* Ba2AgGa4Ge3 (space group P-4m2, tetragonal): r2SCAN colour parameter L* 79, color coordinate a* 2, colour coordinate b* -2, chroma C* 3
* Rh2AuGa2 (space group P4/mbm): r2SCAN absorption cross section per unit volume of a small sphere in water from 400 to 700 nm 22 μm²/μm³, absorption cross section per unit volume of a small sphere in water from 700 to 1350 nm 6.3 μm²/μm³
* MnRh4Ga3 (space group Pmmm, orthorhombic): r2SCAN Mn 3d orbital occupancy per atom 5.5, centroid of the occupied Mn 3d PDOS (EF = 0) -3.02 eV, Rh 4d orbital occupancy per atom 8.4, centroid of the occupied Rh 4d PDOS (EF = 0) -2.92 eV, Ga 4s orbital occupancy per atom 1.0, centroid of the occupied Ga 4s PDOS (EF = 0) -7.89 eV
* YSe2S (space group Cmcm, orthorhombic): r2SCAN+rVV10 real dielectric function ε1(633 nm) -8.3, imaginary relative permittivity (2nk) at 633 nm 2.0